K2MnF4 [I4/mmm] by r2SCAN+U -> ΔEf -3.01 eV atom⁻¹
strontium vanadium oxide SrV2O6 [C2/m], no spin by r2SCAN+rVV10 -> ΔEf -2.65 eV atom⁻¹
lanthanum copper arsenide La3Cu3As4 [R-3m] by r2SCAN+rVV10 -> ΔEf -1.09 eV atom⁻¹
LaCuAl3 intermetallic [I4mm] by r2SCAN -> ΔEf -0.51 eV atom⁻¹
Ni(OH)3 [P1] by r2SCAN+U+rVV10 -> ΔEf -1.03 eV atom⁻¹; vs measured: Ni(OH)3 (phase not stated): formation enthalpy = -669 kJ/mol (298 K, precipitated)
silver vanadium chloride AgVCl6 [R-3] by r2SCAN+rVV10 -> ΔEf -1.12 eV atom⁻¹
LiAlSiS4 [I-4] by HSE06 -> ΔEf -1.12 eV atom⁻¹
lithium molybdenum oxide Li2MoO4 [I-42d] by r2SCAN -> ΔEf -2.31 eV atom⁻¹; vs measured: Li2MoO4 (R-3): formation enthalpy = -363.36 kcal/mol (298 K)
thorium cobalt aluminum germanide ThCoAl2Ge [I4mm] by r2SCAN -> ΔEf -0.60 eV atom⁻¹
dysprosium palladium silicide DyPd2Si [Pnma] by PBE -> ΔEf -0.98 eV atom⁻¹
samarium cadmium silicide Sm7Cd6Si2 [Cmmm] by r2SCAN -> ΔEf -0.48 eV atom⁻¹
Gd2O2Se [P-3m1] by PBE -> ΔEf -3.06 eV atom⁻¹
sodium cadmium tin telluride Na2CdSnTe4 [I-4] by r2SCAN -> ΔEf -0.65 eV atom⁻¹
rubidium barium ruthenium oxide RbBaRuO4 [P4/nmm] by r2SCAN -> ΔEf -1.88 eV atom⁻¹
CoMnTe [F-43m] by r2SCAN -> ΔEf -0.15 eV atom⁻¹
OsO2F [P2_12_12_1] by r2SCAN+rVV10 -> ΔEf -1.36 eV atom⁻¹
lithium lanthanum tantalum oxide LiLa2TaO6 [I4/m] by r2SCAN -> ΔEf -3.36 eV atom⁻¹
cesium manganese chloride CsMnCl4 [P4/mmm] by r2SCAN+U -> ΔEf -1.59 eV atom⁻¹
bismuth fluoride BiF3 [R-3] by r2SCAN+D4 -> ΔEf -2.45 eV atom⁻¹; vs measured: BiF3 (phase not stated): formation enthalpy = -900 kJ/mol (298 K)
Ta10W5Re3Sn2 intermetallic [R-3m] by r2SCAN -> ΔEf -0.17 eV atom⁻¹
sodium uranium fluoride Na2U3F12 [P3] by r2SCAN -> ΔEf -3.81 eV atom⁻¹
sodium nickel sulfide NaNi2S3 [R-3m] by r2SCAN+rVV10 -> ΔEf -0.66 eV atom⁻¹
Rb2VNCl5 [I4/mmm] by r2SCAN+rVV10 -> ΔEf -1.80 eV atom⁻¹
KSbSeS [P1] by r2SCAN+rVV10 -> ΔEf -0.83 eV atom⁻¹
potassium manganese sulfide K2Mn3S4 [C222] by PBEsol -> ΔEf -0.89 eV atom⁻¹
rhodium iridium bismuth antimonide Rh3IrBiSb3 [Pm] by r2SCAN -> ΔEf -0.35 eV atom⁻¹
silver tin telluride Ag2SnTe3 [Imm2] by HSE06 -> ΔEf -0.22 eV atom⁻¹
Ca2BC2 [I4/mmm] by r2SCAN -> ΔEf -0.15 eV atom⁻¹
sodium palladium phosphide NaPd4P2 [Cmmm] by r2SCAN+rVV10 -> ΔEf -0.54 eV atom⁻¹
NaPd3SiP [Imm2] by r2SCAN -> ΔEf -0.59 eV atom⁻¹
La6PdI10 [I4/mmm] by r2SCAN+rVV10 -> ΔEf -1.50 eV atom⁻¹
Y3Ir2Pt2Ga4 intermetallic [Immm] by PBE -> ΔEf -0.91 eV atom⁻¹